DFT results

In2AlGaTe4 (space group P3m1) by GW (G₀W₀@PBE) → calculated band gap 1.08 eV
PtNi5 (space group Cmmm) by GGA-PBE → calculated band gap 0.00 eV
AlGaAs₂(100) surface (space group Pmn2₁), t_film = 4.0 Å by r²SCAN → calculated band gap 2.10 eV
Nb₂PdO₃S₃ (space group Cm), two-dimensional structure, layer count 1 by PBE+D3(BJ) → calculated band gap 0.00 eV
Al₆As₂PSb₃ (space group P31m) by HSE06@PBE → calculated band gap 0.86 eV
Zn₅MgO₆(10-10) surface (space group P31m), t_film = 14.6 Å by GGA-PBEsol → calculated band gap 1.39 eV
Sn₂SSe (space group Pmc2₁), two-dimensional structure, thickness of 2 layers by rev-vdW-DF2 → calculated band gap 0.90 eV
Sc3In2GaN6 (space group C2/m) by HSE → calculated band gap 1.35 eV